[a learned potential, on a structure that the potential relaxed and DFT didn't] Ir₃PtBe₂ (P4/mmm): volume by a learned potential, on a structure that it relaxed and DFT didn't = 11.90 Å³ per atom, formation energy by a learned potential, on a structure that it relaxed and DFT didn't = -0.414 eV per atom, energy above rivals by a learned potential, on a structure that it relaxed and DFT didn't = 65 meV per atom
[r2SCAN+rVV10] InSb₂S₄Cl (P2₁/m): net magnetic moment = 0.00 μB/atom
[r2SCAN+rVV10, from the Fermi surface] Y₅C₂I₈ (C2/m): mean plasma frequency = 1.43 eV
[r²SCAN] SrCuSi₃ (I4mm): calculated band gap = 0.00 eV